DFT results

- rhombohedral Mg2ScCr3Se8 (R-3m): DFT (r2SCAN) V/N 22.7 Å³ per atom
- orthorhombic Cu3MnO6 (Cmmm): r²SCAN+U Drude plasma energy ħΩ_p 1.55 eV, r.m.s. Fermi speed 2.17 ×10⁵ m/s, resistivity–mean free path product (ρλ) 47.6 ×10⁻¹⁶ Ω m², lowest Drude plasma frequency 0.67 eV, max. plasma freq. 2.05 eV, ρλ product along the best axis 30.2 ×10⁻¹⁶ Ω m²